First-principles data

- Ge(OH)₂F-OGe(OH)₃ cluster model of GeO₂ at the second transition state of germanium–oxygen bond scission by HF₂⁻ in aqueous medium, 3 further explicit waters, etchant at 1 mol/L, associative path; at this point: Ge-F forms and H transfer: ωB97M-V/SMD//B3LYP-D4 WBI of the Ge–O bond to the leaving group 0.62, IAO partial charge of the central Ge 1.77 e, IAO atomic charge on the departing O atom -0.92 e, WBI of the forming Ge–F bond 0.10
- the second intermediate in the aqueous cleavage of the Ge-O bond of Ge(OH)3-OGeH3 (a cluster model of GeO2) by HF with H3O⁺, 3 further explicit waters, etchant at 1 mol/L, its parts already together, associative path; at this point: adduct: ωB97M-V/SMD//B3LYP-D4 WBI of the Ge–O bond to the leaving group 0.46, IAO partial charge of the central Ge 1.78 e, IAO atomic charge on the departing O atom -0.78 e, Ge-F WBO (newly formed bond) 0.48
- second intermediate in the aqueous cleavage of the Ge-O bond of Ge(OH)3-OGeH3 (a cluster model of GeO2) by F⁻, 3 further explicit waters, etchant at 1 mol/L, associative path; at this point: adduct: ωB97M-V/SMD//B3LYP-D4 WBI of the Ge–O bond to the leaving group 0.30, IAO partial charge of the central Ge 1.71 e, IAO atomic charge on the departing O atom -0.80 e, Ge-F WBO (newly formed bond) 0.49
- second intermediate in the aqueous cleavage of the Ge-O bond of Ge(OH)3-OSi(OH)3 (a cluster model of SiGe's oxide) by HCl, 3 further explicit waters, etchant at 1 mol/L, its parts already together, associative path; at this point: adduct: ωB97M-V/SMD//B3LYP-D4 WBI of the Ge–O bond to the leaving group 0.39, IAO partial charge of the central Ge 1.61 e, IAO atomic charge on the departing O atom -0.85 e, Ge-Cl WBO (newly formed bond) 0.64